At the r²SCAN level, Pb5STeSe3 (space group Imm2) (remark: doubtful: the cell and its end members may not have kept one structure) shows a Pb5SSe4–Pb5STe4 mixing energy (Immm endmembers as reference) of 12.66 meV/atom.